Simulation summary

formula; system; functional; remark; result
bare α-Al2O3 (0001) substrate; "surface Al atom (bonded to 3 O, and to C of the adsorbate; 0.3 Å above the adsorbate-free surface's top heavy atom) beside intact adsorbed Pt(MeCp)Me3, adsorbate coverage of 0.73 per nm²"; r²SCAN on r²SCAN+rVV10 geometries; -; "ground-state q_Bader(Al) 2.45 e; Bader atomic charge q(Al) in the core-hole final state, hole charge counted 2.81 e"
w-aluminium nitride; Ga–vacancy defect pair (Ga_{Al}–V_{N}), charge -1, atom: Al with 3 N at 1.90 to 1.96 Å, 1.8 Å from the defect; DFT (r2SCAN); the vacancy's electrons may be shared out unevenly; "Al Bader charge q (ground state) 1.68 e; Δq_Bader(Al) relative to the pristine bulk -0.73 e"